DFT results

amorphous InGaZnO4 cooled from the melt at 3 K/ps, In atom (neighbours O at 2.12, 2.12, 2.19 and 2.20 Å; H at 1.81 Å; nearest metal Zn at 3.21 Å; 1.81 Å from the defect) at an O vacancy holding two H (charge 0; as two H on metals; the missing O was bonded to 3 Ga; nearest metals Ga at 1.6 Å, Ga at 2.1 Å, Ga at 2.8 Å, Ga at 2.9 Å and Zn at 3.3 Å)
functional: r2SCAN ΔSCF
remark: not checked against measurements; a learned potential made the glass; includes a lasting rearrangement of the glass
core-level In 3d binding-energy shift (relative to its element's mean in the defect-free film): -0.18 eV